Task: estimate the HSEsol result for Ni substituting for Zn (4-fold site) in intermetallic CaZn3Al in I4mm (1 in every 15 substituted).
Answer: DOS within ~0.4 eV of EF 0.339 states/eV per atom